Computed values

At the rev-vdW-DF2 level, an adatom of Au on free-standing monolayer 2H-MoTe2 (remark: not checked against measurements) shows a neutral-state formation energy with face-centred cubic gold as the reference phase of 2.10 eV. According to a mean-field microkinetic model on rev-vdW-DF2 (worse than guessing on published processes), plasma-free ALD of Ru metal on Ru(101̄5) with the ethyl complex CpRu(CO)2(C2H5) and O₂ (doses: 10 Pa for 2 s then 100 Pa for 10 s, with 5 s purges) (remark: this model missed its lab check; every site acts as a step edge in the model; the precursor already loosens a ligand as it lands; the model has no sink for the precursor's carbon, so any that stays limits growth; saturation is unsure, as dense layers rebuild the surface; the precursor may go on decomposing, so the real window may end far lower; the film may be impure) has a low-temperature edge of the ALD window for temperatures scanned from 50 to 400 °C of 175 °C.